First-principles data

[r2SCAN+rVV10] organosilicate glass (SiCOH) with two methyl groups to three Si (modelled as Si27C18O45H54), reaction Si-CH3 + CH3OH → Si-OCH3 + CH4 of one molecule with one Si-CH3 bond, at one 1.83 Å bond picked as typical, with the attacked Si bonded to 3 O and 1 C, and the leaving C to 3 H and 1 Si at angles of 109°, 111° and 112° to the bond, with the molecule beside it, before it reacts (remark: the glass is a bond-switching model): Si–C distance for the scissile bond (attacked to departing atom) = 1.83 angstrom, distance between the attacked Si and the O of the molecule = 3.76 angstrom, separation between the incoming molecule's O and the transferred H = 0.97 angstrom, d(C_leaving–H_transferred) = 2.94 angstrom
[r2SCAN+rVV10] amorphous SiCN:H dielectric whose H atomic fraction is 21% (represented by Si46N32C26H28), reaction Si-C + H2O → Si-OH + H-C of one molecule with one Si-C bond, at one 1.92 Å bond picked for a low transition state, with the attacked Si bonded to 1 H, 1 N and 2 C, and the leaving C to 1 H and 3 Si at angles of 97°, 112° and 133° to the bond, in the product (remark: the glass is a bond-switching model): Si–C distance for the scissile bond (attacked to departing atom) = 3.24 angstrom, distance between the attacked Si and the O of the molecule = 1.63 angstrom, separation between the incoming molecule's O and the transferred H = 2.03 angstrom, d(C_leaving–H_transferred) = 1.09 angstrom
[r2SCAN+rVV10] amorphous SiCN:H dielectric whose H atomic fraction is 39% (represented by Si36N22C28H54), reaction Si-CH3 + HCl → Si-Cl + CH4 of one molecule with one Si-CH3 bond, unreacted molecule next to one representative bond, d(Si–C) = 1.86 Å, attacked Si bound to 2 N + 2 C, leaving C to 3 H + 1 Si, angles to the bond at C = 110°, 110°, 113° (remark: the glass is a bond-switching model): Si–C distance for the scissile bond (attacked to departing atom) = 1.86 angstrom, distance between the attacked Si and the Cl of the molecule = 4.54 angstrom, separation between the incoming molecule's Cl and the transferred H = 1.30 angstrom, d(C_leaving–H_transferred) = 3.07 angstrom
[r2SCAN+rVV10] a-SiOC (9 at.% C, H-free, Si42C10O64 supercell), reaction Si-C + H2 → Si-H + H-C of one molecule with one Si-C bond, at one 2.05 Å bond picked for a low transition state, with the attacked Si bonded to 2 O and 2 C, and the leaving C to 4 Si at angles of 100°, 101° and 113° to the bond, in the product (remark: the glass is a bond-switching model): Si–C distance for the scissile bond (attacked to departing atom) = 3.34 angstrom, Si–H attack distance (target atom to the attacking atom of the molecule) = 1.46 angstrom, distance d(H–H) between the molecule's attacking atom and the atom being transferred = 3.54 angstrom, d(C_leaving–H_transferred) = 1.10 angstrom
[r2SCAN+rVV10] carbon-doped oxide (SiCOH) with one CH3 for every three Si (amorphous Si30C10O55H30 model), reaction Si-CH3 + NH3 → Si-NH2 + CH4 of one molecule with one Si-CH3 bond, unreacted molecule next to one representative bond, d(Si–C) = 1.83 Å, attacked Si bound to 3 O + 1 C, leaving C to 3 H + 1 Si, angles to the bond at C = 110°, 111°, 111° (remark: the glass is a bond-switching model): Si–C distance for the scissile bond (attacked to departing atom) = 1.83 angstrom, distance between the attacked Si and the N of the molecule = 4.33 angstrom, separation between the incoming molecule's N and the transferred H = 1.02 angstrom, d(C_leaving–H_transferred) = 4.63 angstrom
[r2SCAN+rVV10] a-SiC:H with 42 at.% H (modeled as Si40C44H60), reaction Si-C + HF → Si-F + H-C of one molecule with one Si-C bond, at one 1.9 Å bond picked for a low transition state, with the attacked Si bonded to 4 C, and the leaving C to 4 Si at angles of 86°, 121° and 122° to the bond, with the molecule beside it, before it reacts (remark: the glass is a bond-switching model): Si–C distance for the scissile bond (attacked to departing atom) = 1.92 angstrom, distance between the attacked Si and the F of the molecule = 3.14 angstrom, separation between the incoming molecule's F and the transferred H = 0.97 angstrom, d(C_leaving–H_transferred) = 1.82 angstrom
[r2SCAN+rVV10] organosilicate glass (SiCOH) with CH2 as a quarter of its bridges (modelled as Si32C16O48H32), reaction Si-C + H2O → Si-OH + H-C of one molecule with one Si-C bond, at one 1.86 Å bond picked for a low transition state, with the attacked Si bonded to 3 O and 1 C, and the leaving C to 2 H and 2 Si at angles of 110°, 110° and 112° to the bond, with the molecule beside it, before it reacts (remark: the glass is a bond-switching model): Si–C distance for the scissile bond (attacked to departing atom) = 1.85 angstrom, distance between the attacked Si and the O of the molecule = 4.25 angstrom, separation between the incoming molecule's O and the transferred H = 0.97 angstrom, d(C_leaving–H_transferred) = 4.03 angstrom
[r2SCAN+rVV10] non-crystalline SiOCN with 11 atom % H (represented by Si40O40N18C10H14), reaction Si-C + HF → Si-F + H-C of one molecule with one Si-C bond, at one 1.88 Å bond picked as typical, with the attacked Si bonded to 2 O, 1 N and 1 C, and the leaving C to 2 H and 2 Si at angles of 106°, 106° and 129° to the bond, in the product (remark: the glass is a bond-switching model): Si–C distance for the scissile bond (attacked to departing atom) = 2.87 angstrom, distance between the attacked Si and the F of the molecule = 1.61 angstrom, separation between the incoming molecule's F and the transferred H = 2.02 angstrom, d(C_leaving–H_transferred) = 1.08 angstrom